AlI on Mo(111) by detailed balance with unit sticking on r2SCAN+rVV10//rev-vdW-DF2 (remark: the same calculation in rev-vdW-DF2 missed its lab check on binding energies) -> base-10 logarithm of the desorption rate constant in s⁻¹ at 200 °C -30.4, base-10 logarithm of the desorption rate constant in s⁻¹ at 300 °C -22.3, base-10 logarithm of the desorption rate constant in s⁻¹ at 400 °C -16.6
Al(CH3CH(CH2)CH3)2(CH3O) adsorbed on Al-terminated Al3Ta(110) by detailed balance with unit sticking on rev-vdW-DF2 (remark: this method missed its lab check on binding energies; a bond is so stretched that an adsorbate may be little more than its pieces; some starts fell apart, so it may be short-lived) -> base-10 logarithm of the desorption rate constant in s⁻¹ at 200 °C -5.3, base-10 logarithm of the desorption rate constant in s⁻¹ at 300 °C -1.0, base-10 logarithm of the desorption rate constant in s⁻¹ at 400 °C 1.9
CH₃CH(CH₃)CH₃ adsorbate on the Al/Ni-terminated NiAl(110) facet by detailed balance with unit sticking on rev-vdW-DF2 (remark: this method missed its lab check on binding energies) -> base-10 logarithm of the desorption rate constant in s⁻¹ at 200 °C 11.7, base-10 logarithm of the desorption rate constant in s⁻¹ at 300 °C 12.3, base-10 logarithm of the desorption rate constant in s⁻¹ at 400 °C 12.6
SiCl₄ adsorbate on the Co/Si-terminated CoSi₂(110) facet by detailed balance with unit sticking on optB88-vdW//rev-vdW-DF2 (remark: the same calculation in rev-vdW-DF2 missed its lab check on binding energies) -> base-10 logarithm of the desorption rate constant in s⁻¹ at 200 °C 10.6, base-10 logarithm of the desorption rate constant in s⁻¹ at 300 °C 11.4, base-10 logarithm of the desorption rate constant in s⁻¹ at 400 °C 11.9